Computed values

Calculations on CGe3Si4 [Amm2, no. 38] (under uniaxial strain of +1.6% in the [010] direction, other dimensions fixed) with PBE+D3(BJ) (remark: doubtful) yield an electronic density of states near the Fermi level (within about 0.2 eV) of 0.108 states/eV per atom. With GGA-PBEsol, we obtain for hexagonal InNi2 (at 16 GPa) (remark: doubtful: the average over energy may be far from the value at the Fermi level itself, and can even change the other way) an electronic density of states near the Fermi level (within about 0.2 eV) of 0.593 states/eV per atom. Calculations on Cs4Ge3S3 [Fmm2, no. 42] (at 1.5 GPa) with DFT-LDA yield an electronic density of states near the Fermi level (within about 0.2 eV) of 0.275 states/eV per atom. Calculations on MnSe [P63/mmc, no. 194] (at 8 GPa) with r2SCAN meta-GGA (remark: not the ground state) yield an electronic density of states near the Fermi level (within about 0.2 eV) of 0.266 states/eV per atom, a Fermi velocity averaged over the Fermi surface of 3.574 10⁵ m/s, a degree of spin polarisation around EF of 0.37 % and a highest spin magnetic moment among all atomic sites of 4.417 μB. With GGA-PBEsol, we obtain for CuInO2 [P4mm, no. 99] (at 8 GPa) an electronic density of states near the Fermi level (within about 0.2 eV) of 0.266 states/eV per atom and a Fermi velocity averaged over the Fermi surface of 6.087 10⁵ m/s. With GFN1-xTB (tight binding), we obtain for MoNbS3Se [P3m1, no. 156] ([1-100] axis strained uniaxially by +0.5%) an electronic density of states near the Fermi level (within about 0.2 eV) of 0.788 states/eV per atom, an E(ε) − E(0) of 0.190 meV per atom and a uniaxial stress (+ tensile, − compressive) of 0.574 GPa. With GGA-PBE, we obtain for Li2PbSi [P63/mmc] (on the lattice of Mg2PbSi) (remark: doubtful) an electronic density of states near the Fermi level (within about 0.2 eV) of 0.376 states/eV per atom. Calculations on Sc2Ga [P63/mmc] with DFT-LDA yield an electronic density of states near the Fermi level (within about 0.2 eV) of 1.456 states/eV per atom. Calculations on CoNiCu [I4mm] with GGA-PBEsol yield an electronic density of states near the Fermi level (within about 0.2 eV) of 0.920 states/eV per atom, a Fermi velocity averaged over the Fermi surface of 3.120 10⁵ m/s, a degree of spin polarisation around EF of -61.41 % and a highest spin magnetic moment among all atomic sites of 1.761 μB. Calculations on HfMoN2 [P-6m2, no. 187] (-2% biaxial strain parallel to (0001)) with GGA-PBEsol yield an electronic density of states near the Fermi level (within about 0.2 eV) of 0.537 states/eV per atom, an E(ε) − E(0) of 13.65 meV per atom and a mean in-plane stress (negative in compression) of -10.24 GPa. Calculations on NiPtSi2 [Pmc21, no. 26] (using the PtPdSi2 cell parameters) with GGA-PBEsol yield an electronic density of states near the Fermi level (within about 0.2 eV) of 0.292 states/eV per atom. With GGA-PBE, we obtain for Ir3Pt [Cmmm, no. 65] ([100] axis strained uniaxially by +0.8%) an electronic density of states near the Fermi level (within about 0.2 eV) of 1.282 states/eV per atom, an E(ε) − E(0) of 1.353 meV per atom and a uniaxial stress (+ tensile, − compressive) of 3.430 GPa. With MS2, we obtain for AsFeNa [P4/nmm, no. 129] (-1.2% biaxial strain parallel to (001)) an electronic density of states near the Fermi level (within about 0.2 eV) of 0.477 states/eV per atom. With GGA-PBEsol, we obtain for Fe3NiPt [P4mm, no. 99] an electronic density of states near the Fermi level (within about 0.2 eV) of 0.866 states/eV per atom, a degree of spin polarisation around EF of -42.13 % and a highest spin magnetic moment among all atomic sites of 2.818 μB. With LAK, we obtain for Au3Cu3Sb2 [Pmm2, no. 25] an electronic density of states near the Fermi level (within about 0.2 eV) of 0.296 states/eV per atom. Calculations on TiIn [P4/mmm] with GGA-PBEsol yield an electronic density of states near the Fermi level (within about 0.2 eV) of 0.786 states/eV per atom and a Fermi velocity averaged over the Fermi surface of 3.726 10⁵ m/s. Calculations on AgAl [P4/mmm] (on the lattice of AgIn) with r2SCAN meta-GGA yield an electronic density of states near the Fermi level (within about 0.2 eV) of 0.372 states/eV per atom and a Fermi velocity averaged over the Fermi surface of 10.66 10⁵ m/s. With GGA-PBE, we obtain for CoFeNiPd [Pmmm, no. 47] (shear strain of +2.4% between the [001] and [100] directions) an electronic density of states near the Fermi level (within about 0.2 eV) of 0.670 states/eV per atom, a degree of spin polarisation around EF of -58.41 %, a highest spin magnetic moment among all atomic sites of 2.897 μB, an E(ε) − E(0) of 2.748 meV per atom and a σ_shear of 2.943 GPa. With DFT-LDA, we obtain for Cd2Cl2CuO2 [I4/mmm, no. 139] an electronic density of states near the Fermi level (within about 0.2 eV) of 0.169 states/eV per atom. With SCAN, we obtain for rock-salt NZr an electronic density of states near the Fermi level (within about 0.2 eV) of 0.318 states/eV per atom and a Fermi velocity averaged over the Fermi surface of 10.62 10⁵ m/s. With GGA-PBE, we obtain for MoN2Ta [P-3m1, no. 164] (using the VMoN2 cell parameters) an electronic density of states near the Fermi level (within about 0.2 eV) of 0.338 states/eV per atom and a Fermi velocity averaged over the Fermi surface of 6.869 10⁵ m/s. With optB88-vdW, we obtain for Zn4As2Se [P-6m2] an electronic density of states near the Fermi level (within about 0.2 eV) of 0.086 states/eV per atom. With GGA-PBEsol, we obtain for W4VN5 [I4/m] an electronic density of states near the Fermi level (within about 0.2 eV) of 0.542 states/eV per atom, a degree of spin polarisation around EF of 54.57 % and a highest spin magnetic moment among all atomic sites of 1.733 μB. With RPBE, we obtain for CoFe [Pm-3m, no. 221] ([111] axis strained uniaxially by +3%) an electronic density of states near the Fermi level (within about 0.2 eV) of 0.638 states/eV per atom, a degree of spin polarisation around EF of -55.06 % and a highest spin magnetic moment among all atomic sites of 2.899 μB. In the lab, unstrained CoFe (ordered CsCl type, Pm-3m) shows an ordered moment of 3.05 μB (for Fe, approximate). Calculations on Co3Cu3Pt2 [P-4m2, no. 115] ([001] axis strained uniaxially by +0.75%) with GGA-PBEsol yield an electronic density of states near the Fermi level (within about 0.2 eV) of 1.098 states/eV per atom, a degree of spin polarisation around EF of -64.49 %, a highest spin magnetic moment among all atomic sites of 1.765 μB, an E(ε) − E(0) of 0.194 meV per atom and a uniaxial stress (+ tensile, − compressive) of 1.080 GPa. With GGA-PBE, we obtain for Al2NiRu [P4/mmm, no. 123] ([100] axis strained uniaxially by -1.5%) an electronic density of states near the Fermi level (within about 0.2 eV) of 0.348 states/eV per atom and a Fermi velocity averaged over the Fermi surface of 5.316 10⁵ m/s. Calculations on B2 TiRh [Pm-3m] with LAK yield an electronic density of states near the Fermi level (within about 0.2 eV) of 1.433 states/eV per atom and an energy relative to the P-6m2 phase of -282.1 meV per atom. With revPBE, we obtain for N2NbZr [Pmm2, no. 25] (using the TaNbN2 cell parameters) an electronic density of states near the Fermi level (within about 0.2 eV) of 0.466 states/eV per atom and a Fermi velocity averaged over the Fermi surface of 3.701 10⁵ m/s. With GGA-PBEsol, we obtain for B4VZr3 [Pm, no. 6] an electronic density of states near the Fermi level (within about 0.2 eV) of 0.620 states/eV per atom. Calculations on orthorhombic PtSi [Pnma] (+2% uniaxial strain along [100]) with GGA-PBEsol yield an electronic density of states near the Fermi level (within about 0.2 eV) of 0.242 states/eV per atom, an E(ε) − E(0) of 3.746 meV per atom and a uniaxial stress (+ tensile, − compressive) of 3.741 GPa. With DFT-LDA, we obtain for Al7Cu [Pmmm, no. 47] an electronic density of states near the Fermi level (within about 0.2 eV) of 0.392 states/eV per atom. Calculations on rock-salt CSi with GGA-PBE yield an electronic density of states near the Fermi level (within about 0.2 eV) of 0.159 states/eV per atom, a Fermi velocity averaged over the Fermi surface of 5.020 10⁵ m/s and an energy relative to the P3m1 phase of 741.3 meV per atom.